[DFT-LDA] rhombohedral tin iridium fluoride SnIrF6 (space group R-3) (remark: doubtful: it includes the strain energy of another functional's geometry): formation energy = -1.94 eV per atom
[DFT (PBEsol)] trigonal K2SeO3 (space group P-3m1): formation energy = -1.52 eV per atom; vs experimental value: K2SeO3 (phase not stated): formation enthalpy -981.09 kJ/mol, or -1.6947 eV/atom (298.15 K, reaction calorimetry)
[r²SCAN+D3(BJ)] Ba2SH2 (space group P-3m1): formation energy = -1.38 eV per atom
[MS0] Ag2CdGeTe2Se2 (space group C2): formation energy = -0.23 eV per atom
[DFT-LDA] triclinic AlTeSe (space group P1): formation energy = -0.47 eV per atom
[PET-OMAD-S (machine-learned potential)] InGaAlBSb4 (space group I-4): formation energy = 0.09 eV per atom
[HSE06 hybrid DFT] tetragonal YCr2GeSi (space group I4mm) (remark: not the ground state; doubtful): formation energy = -0.43 eV per atom
[r2SCAN meta-GGA] cubic calcium peroxide (space group Pa-3): formation energy = -2.14 eV per atom; vs experimental value: CaO2 (C11, I4/mmm): formation enthalpy -652.7 kJ/mol (298.15 K)
[PET-MAD-S 1.6 (machine-learned potential)] tetragonal titanium zirconium silicide TiZr2Si2 (space group P4/mbm): formation energy = -0.92 eV per atom
[MS0] HfRuRhGa (space group F-43m): formation energy = -0.93 eV per atom
[HSE06 hybrid DFT] tetragonal Mg4RhCu intermetallic (space group P4/mmm): formation energy = -0.31 eV per atom
[DFT (PBEsol)] rhombohedral bismuth indium selenide BiInSe2 (space group R3m): formation energy = -0.34 eV per atom
[r2SCAN meta-GGA] trigonal La2In2Si3Ge (space group P3m1): formation energy = -0.46 eV per atom
[PET-OMAD-S+D3(BJ) (machine-learned potential)] tetragonal AlAsS4 (space group I-4) (remark: doubtful: it relaxed to a cell whose proportions differ from the given one's by over 8%): formation energy = -0.48 eV per atom
[LAK] rhombohedral indium aluminum nitride In4AlN5 (space group R3m) (remark: doubtful: it includes the strain energy of another functional's geometry): formation energy = -0.36 eV per atom
[DFT (PBEsol)] tetragonal Zr2Ni2GeSi (space group P4mm): formation energy = -0.89 eV per atom
[DFT (PBEsol)] BaAg2Ge2 (space group I4/mmm): formation energy = -0.38 eV per atom
[DFT (PBEsol)] orthorhombic Hf2B3C (space group Imm2): formation energy = -0.71 eV per atom
[rSCAN] cubic TiOs2Sn intermetallic (space group Fm-3m): formation energy = -0.34 eV per atom
[PET-OMAD-S (machine-learned potential)] orthorhombic hafnium vanadium tantalum carbide HfV2TaC4 (space group Pmm2): formation energy = -0.64 eV per atom
[DFT-LDA] tetragonal calcium aluminum nitride Ca2AlN4 (space group I4/mmm) (remark: doubtful: it includes the strain energy of another functional's geometry): formation energy = -0.29 eV per atom
[DFT-LDA] orthorhombic Pb2BeSSe2 (space group Imm2): formation energy = -0.39 eV per atom
[r²SCAN+D4] IBrCl2 (space group P-1): formation energy = -0.38 eV per atom
[OFR2] orthorhombic yttrium bismuth antimonide Y4Bi3Sb (space group Cmmm): formation energy = -1.12 eV per atom
[r2SCAN meta-GGA] ZrRhPdAu (space group Pmmm): formation energy = -0.76 eV per atom
[r2SCAN meta-GGA] orthorhombic Na2AgBi intermetallic (space group Cmcm): formation energy = -0.36 eV per atom
[DFT (PBEsol)] Rb2LaBiSe4 (space group P2/m): formation energy = -1.28 eV per atom
[optB88-vdW] rhombohedral Ge4C (space group R3m): formation energy = 0.50 eV per atom
[r2SCAN meta-GGA] tetragonal Ca2Ag2SeTeF2 (space group P4mm): formation energy = -2.13 eV per atom
[DFT (PBEsol)] orthorhombic CuGe2Te3 (space group Imm2): formation energy = -0.03 eV per atom
[SevenNet-0 (machine-learned potential)] rhombohedral indium scandium aluminum antimonide InSc2AlSb4 (space group R3m): formation energy = -0.30 eV per atom
[MS1] tetragonal TaZnAl2 intermetallic (space group P4/mmm): formation energy = -0.18 eV per atom